First-principles data

- gas-phase dissociation OsMe3 → OsMe2 + CH3: CCSD(T)//ωB97X-D3(BJ) (remark: not checked against measurements) bond dissociation energy at 0 K 2.57 eV
- β-Si<sub>3</sub>N<sub>4</sub>, As incorporated on the Si sublattice, charge 0, spin 1/2, about Cs symmetry, nucleus: N with 2 Si at 1.75 Å and 1 As at 1.85 Å, 1.85 Å from the atom with the most spin: r2SCAN on HSE06 geometries (remark: this charge is never the stable one) C<sub>Q</sub>(¹⁴N) -3.28 MHz, local spin population from Voronoi analysis 0.026 electrons